HSE06 on r²SCAN geometries run on amorphous InGaZnO4 (a-InGaZnO4), Ga atom (bonded to 4 O; 3.30 Å from the defect) at an O vacancy (charge 0; the missing O was bonded to 3 In and 1 Ga; nearest metals In at 1.8 Å, In at 2.0 Å, In at 2.2 Å, Ga at 2.4 Å and Ga at 3.3 Å) (remark: such values missed their lab check; a learned potential made the glass) finished: ⁷¹Ga NMR quadrupolar coupling parameter C_Q = 21.1 MHz
r²SCAN-D4//ωB97X-D3(BJ) run on gas-phase abstraction Ru(Me-amd)2(CO)2 + H → Ru(CH3NC(CH2)NCH3)(Me-amd)(CO)2 + H2, Me-amd: N,N'-dimethylacetamidinate (remark: the same calculation in ωB97M-V missed its lab check on transition metals' reaction enthalpies) finished: Δ_rH(298 K) = -57.0 kJ mol⁻¹
B2GP-PLYP-D3(BJ)//ωB97X-D3(BJ) run on the gas-phase dissociative electron attachment e⁻ + Ru(allyl)Cl(CO) → RuCl(CO) + allyl⁻ (remark: not checked against measurements; a ground state's spin is unsure) finished: thermochemical reaction threshold ΔE(0 K) = 3.21 eV
rev-vdW-DF2//r²SCAN+rVV10 run on amorphous MoO3 slab with a surface OH density of 4.1 per nm², modeling the native oxide on molybdenum, reaction O-H* + MoO2Br2 → O-MoOBr2(OH)*, A = 1.46 nm² per cell (remark: not checked against measurements; one patch of a glass that a learned potential made) finished: adsorbed-product state energy with respect to the isolated reactants = -0.52 eV
HSE run on wurtzite aluminium nitride, Ba_Al center, using elemental reference phases for the atomic chemical potentials (remark: not checked against measurements) finished: formation energy for E_F in the middle of the band gap = 6.51 eV, equilibrium charge state for a mid-gap Fermi level = -1 e, defect formation energy at the valence band maximum (q = +2) = 6.39 eV, defect formation energy at the valence band maximum (q = +1) = 6.88 eV, defect formation energy at the valence band maximum (q = 0) = 7.78 eV, defect formation energy at the valence band maximum (q = -1) = 9.31 eV
ωB97X-D3(BJ) run on gaseous SiF4(NMe3), name: tetrafluoro(trimethylamine)silicon finished: ZPVE = 3.753 eV
r²SCAN+rVV10 on rescaled r²SCAN geometries run on TiN (titanium(III) nitride) [Fm-3m, no. 225], iodine trapped by the titanium vacancy (remark: not checked against measurements; the small cell strains the interstitial, raising its energy) finished: log10 of the vacancy-to-host-atom ratio at which half of the iodine is trapped at 100 °C = -68.3, log10 of the vacancy-to-host-atom ratio at which half of the iodine is trapped at 400 °C = -38.0, log10 of the vacancy-to-host-atom ratio at which half of the iodine is trapped at 800 °C = -23.9
transition-state theory on PBE0-D3(BJ) run on the gas-phase reaction GeH3(OMe) → GeH4 + HCHO (remark: not checked against measurements; a structure keeps a stray imaginary mode) finished: log10 of the high-pressure-limit unimolecular rate constant k∞ in s⁻¹ at 200 °C = -17.0, log10 of the high-pressure-limit unimolecular rate constant k∞ in s⁻¹ at 300 °C = -11.8, log10 of the high-pressure-limit unimolecular rate constant k∞ in s⁻¹ at 400 °C = -8.1
r²SCAN+rVV10 run on bare amorphous Al2O3, surface O atom (bonded to 2 Al; 3.7 Å below the adsorbate-free surface's top heavy atom) beside reacted H2O (split into OH (on Al) and H (on O)), coverage 0.90 per nm² (remark: one small patch, and a learned potential made the glass; other products may be lower) finished: shortest O–Al bond = 1.69 Å, distance from O to its farthest bonded Al neighbor = 1.70 Å
r²SCAN-D4/SMD//B3LYP-D4 run on breaking of the Si-O bond in a cluster model of SiO2, SiF3-OSi(OH)F2, on reaction with HF in the aqueous phase, 3 additional explicit water molecules, 1 M etchant, associative mechanism (remark: this method missed its lab check; the change with temperature is unreliable) finished: log10 of the reaction rate per bond in 1/s from the Eyring equation at 80 °C with 1 M etchant = 9.2
harmonic transition-state theory on rev-vdW-DF2 run on reaction Al(CH3)2(Cp)* → Al(CH3)(Cp)* + CH3* on Al/Ni-terminated NiAl(110) (remark: this method missed its lab check on barriers) finished: 200 °C forward rate constant, log10(k/s⁻¹) = 9.0, 300 °C forward rate constant, log10(k/s⁻¹) = 9.8, 400 °C forward rate constant, log10(k/s⁻¹) = 10.3, log10(k_rev/s⁻¹) at 300 °C, per site at unit coverages = 10.7, log10 of the reactive sticking probability at 300 °C = 0.0
ωB97M(2)//PBE0-D3(BJ) run on the gas-phase reaction Co(acac)(C4H6) → Co(C4H6) + acac, C4H6: butadiene, acac: acetylacetonato (remark: not checked against measurements; a ground state's spin is unsure) finished: bond strength as the dissociation enthalpy at T = 298 K = 456.1 kJ mol⁻¹
transition-state theory on optB88-vdW//r²SCAN+rVV10 run on pristine Ru(0001), reaction HfCp(NMe2)3 → Hf(C5H5)(NMe2)2* + NMe2* (HfCp(NMe2)3 = (cyclopentadienyl)tris(dimethylamido)hafnium) at a full inhibitor layer of CF3COOH (bound by CF3COOH → C2O2F3* + ½ H2; 6.3 per nm²), less one molecule per cell,, A = 1.57 nm², P = 10 Pa (remark: not checked against measurements; an unconfirmed saddle; the adsorbed precursor is ionized, so this holds only at about one per cell; the inhibitors move aside, over an unknown barrier; the product can fall back, so it assumes a further step that takes 1 s; with estimated vibrations) finished: log10(r_net / s⁻¹) per site at 150 °C, competing reactions neglected = -29.5, log10(r_net / s⁻¹) per site at 250 °C, competing reactions neglected = -27.8, log10(r_net / s⁻¹) per site at 350 °C, competing reactions neglected = -26.6
ωB97X-D3(BJ) run on gaseous Ti(NMe2)3⁺, singlet, cation of: tris(dimethylamido)titanium finished: ZPVE = 6.772 eV
r²SCAN-D4//ωB97X-D3(BJ) run on gas-phase dissociative ionization e⁻ + InMeBr2 → InBr2 + CH3⁺ + 2 e⁻ (remark: not checked against measurements) finished: thermochemical reaction threshold ΔE(0 K) = 12.48 eV
HISS run on H interstitial near the amorphous Al2O3/amorphous InGa3Zn2O8 interface, z = 0.6 Å into a-InGa3Zn2O8 (z = 0 at interface 1), nearest bonded atoms 1 O at q = +1 and 1 Zn at q = -1 (remark: one site in one model; one charge is only metastable; the same calculation in HSE06 missed its lab check) finished: thermodynamic transition level ε(+1/0) relative to the valence band maximum of amorphous InGa3Zn2O8 = 6.17 eV
PBEsol + Landauer transport run on ruthenium at the Σ17 (530) symmetric grain boundary with tilt axis [001] in body-centred cubic molybdenum, Mo-site substitution, solute areal density 1.15 nm⁻² (remark: the same calculation in r2SCAN missed its lab check on pure metals' clean boundaries; may not be converged) finished: impurity-induced excess boundary resistance (resistance × area) = -0.044 fΩ m², specific resistance (resistance × area) = 0.767 fΩ m², mean electron reflectance = 48.7 %, ballistic Landauer conductance per unit area = 0.6346 ×10¹⁵ S/m²
r²SCAN+rVV10 run on TiCl4 adsorbed on hydroxylated bixbyite Y2O3(111), with 3.1 bridging OH per nm², coverage 0.52 per nm², intact (remark: at best metastable, as a reacted form is lower in r2SCAN+rVV10) finished: net Bader charge of the adsorbate = -0.52 e, ΔE_vac on adsorption = 1.04 eV
RPBE ΔSCF on r²SCAN+rVV10 geometries run on bare NiSi(010), in the setting Pnma, whose b is the shortest axis, F atom (in CF2; bonded to C; one of 2 alike) of reacted CF3 (split into CF2 (on Si) and F (on Si)), coverage 0.89 per nm² (remark: its lab check passed, but had no case like this; the thin slab distorts; the surface is metastable, as it has a lower form; other products may be lower) finished: F 1s core-level binding energy relative to E_F (calibrated against one experimental peak) = 685.91 eV
CCSD(T)//ωB97X-D3(BJ) run on dissociative electron capture by gaseous CH3F to give CH2F + H⁻ (remark: not checked against measurements) finished: thermochemical reaction threshold ΔE(0 K) = 3.57 eV
GGA-PBEsol run on TiO2 in the rutile structure with Ti partially replaced by Ca and Ta (1 and 2, respectively, in 8 formula units), most stable of the configurations tested, unstressed, monoclinic Cm, axes as in ideal rutile with a ≤ b (remark: the same calculation in r2SCAN+rVV10 missed its lab check; the cell is polar, so this may be a frozen ferroelectric's response; undoped rutile TiO2 comes out much too soft) finished: polar soft-mode frequency ω_SM along a = 55 1/cm, soft-mode frequency ω_s in the b direction = 55 1/cm, ω_soft (E ∥ c) = 55 1/cm, soft-mode share of the a-axis lattice permittivity = 0.24, soft-mode fraction of the ionic dielectric constant along b = 0.24, Δε_soft/ε_ion along c = 0.13
r²SCAN+rVV10//rev-vdW-DF2 run on the reaction 3 Al(CH3CH(CH2)CH3)3(g) + Ti(N(CH3)2)4(g) → Al3Ti(s) + 9 CH3C(CH2)CH3(g) + 4 CH3NCH2(g) + 13/2 H2(g) (remark: this method missed its lab check, putting depositions too far uphill) finished: ΔE_el for the reaction = 12.53 eV, reaction free energy at 200 °C with each gas at 1 bar = -0.10 eV, reaction free energy at 300 °C with each gas at 1 bar = -2.32 eV, reaction free energy at 400 °C with each gas at 1 bar = -4.55 eV
ωB97M-V//ωB97X-D3(BJ) run on gas-phase dissociation MgH(vinyl)⁺ → Mg(vinyl)⁺ + H (remark: not checked against measurements) finished: dissociation energy (T = 0 K) = 1.12 eV
scalar-relativistic r²SCAN run on pair of neutral Ti and Ba atoms in vacuum, lowest-energy state found, μ > 0 for Ba(δ+) polarity finished: net electric dipole at a pair distance of 1.3 Å = -0.01 D, net electric dipole at a pair distance of 1.4 Å = 0.55 D, net electric dipole at a pair distance of 1.5 Å = 0.79 D, net electric dipole at a pair distance of 1.6 Å = 0.99 D, net electric dipole at a pair distance of 1.8 Å = 1.82 D, net electric dipole at a pair distance of 2 Å = 4.47 D
HSE06 on r²SCAN geometries run on amorphous In-Zn-O with In:Zn = 1:2, O atom (neighbours Zn at 1.94 Å (which has 5 O), In at 2.06 Å (5 O), In at 2.17 Å (4 O), Zn at 2.29 Å (5 O); 3.17 Å from the defect) at an O vacancy (charge +1; the missing O was bonded to 2 In and 2 Zn; nearest metals In at 1.7 Å, Zn at 2.2 Å, Zn at 2.5 Å, In at 2.6 Å and Zn at 2.9 Å) (remark: a learned potential made the glass; it may ionize in a larger cell; this form is never the stable one in HSE06) finished: s-orbital spin population in the atom's PAW sphere = 0.006 electrons, atomic p spin population (PAW sphere) = 0.081 electrons
RPBE//rev-vdW-DF2 run on CH3CH(CH3)OH* → CH3CH(CH2)OH* + H* on Ir(111) precovered with 11.6 F/nm², in-plane cell area 1.03 nm² (remark: any barrier to entering the layer is left out) finished: saddle-point energy with respect to the gaseous reactant = -0.14 eV
HSE run on tetragonal hafnium(IV) oxide, P_Hf center (remark: this charge state isn't settled) finished: nearest-neighbor P-O distance (charge state +1) = 1.56 Å, P dopant offset from the lattice site at q = +1 = 0.00 Å, nearest-neighbor P-O distance (charge state -1) = 1.62 Å, P dopant offset from the lattice site at q = -1 = 0.68 Å, nearest-neighbor P-O distance (charge state -3) = 1.72 Å, P dopant offset from the lattice site at q = -3 = 1.04 Å
HISS run on low quartz (silicon(IV) oxide), Br_O center, overall spin moment 0 μB when the defect charge is +1, 1 μB when it is 0 (remark: such values missed their lab check) finished: Franck–Condon shift d_FC in charge state +1, from the geometry of charge state 0 = 3.36 eV
DLPNO-CCSD(T)/CBS//B3LYP-D4 plus ωB97M-V/SMD solvation with no outer waters run on aqueous equilibrium [AsO2(OH)2]⁻ + C2H2O4 ⇌ [As(C2O4)(OH)4]⁻, ligand, in any protonation state: oxalate (remark: not checked against measurements, and ωB97M-V/SMD's mean absolute error on binding constants is 8.1 log units) finished: logarithmic equilibrium constant log K at 25 °C = -0.3
r²SCAN-D4//ωB97X-D3(BJ) run on the gas-phase dissociation PH2(NHMe) → PH(NHMe) + H (remark: not checked against measurements) finished: energy required to break the bond at T = 0 K = 3.04 eV
r²SCAN run on GaP (gallium monophosphide) [F-43m, no. 216], beryllium on the gallium site at the undissociated screw dislocation, Burgers vector 1/2⟨110⟩, line along ⟨110⟩, core structure: glide set, reconstructed with a double period, one defect per 15.4 Å of line (remark: this method missed its lab check in Si) finished: defect–dislocation binding energy at E_F = E_V + 0.16 eV, positive for attraction = 1.00 eV, defect–dislocation binding energy at E_F = E_V + 1.38 eV, positive for attraction = 0.10 eV
CCSD(T)//ωB97X-D3(BJ) run on gaseous RuO2(OH), name: hydroxodioxoruthenium (remark: not checked against measurements) finished: ionization energy without geometry relaxation = 10.27 eV, adiabatic IE = 9.84 eV, electron affinity at the fixed neutral geometry = 2.37 eV, adiabatic electron affinity EA_ad = 2.84 eV, vertical detachment energy of the anion = 2.94 eV